{"compound": "cubic InLi2Y", "space_group": "Fm-3m", "method": "DFT-r2SCAN", "Fermi-level density of states [per eV per atom]": 0.22}
{"compound": "tetragonal AgTi8Zn3", "space_group": "P4/mmm", "method": "DFT-r2SCAN", "Fermi-level density of states [per eV per atom]": 0.78}
{"compound": "orthorhombic Ir2Sn2Zn", "space_group": "Immm", "method": "DFT-r2SCAN", "Fermi-level density of states [per eV per atom]": 0.38}
{"compound": "orthorhombic Ge3IrSc3", "space_group": "Pnma", "method": "DFT-r2SCAN", "Fermi-level density of states [per eV per atom]": 0.45}
{"compound": "rhombohedral Ir2NiV", "space_group": "R-3m", "method": "DFT-r2SCAN", "Fermi-level density of states [per eV per atom]": 0.59}
{"compound": "tetragonal CrFe2Ir9", "space_group": "P4/mmm", "method": "DFT-r2SCAN", "Fermi-level density of states [per eV per atom]": 0.85}
{"compound": "Bi2MgCrO6", "space_group": "P-1", "method": "r2SCAN+U", "Fermi-level density of states [per eV per atom]": 0.069}
{"compound": "CoNiZnAl", "space_group": "P4mm", "method": "DFT-r2SCAN", "Fermi-level density of states [per eV per atom]": 0.30}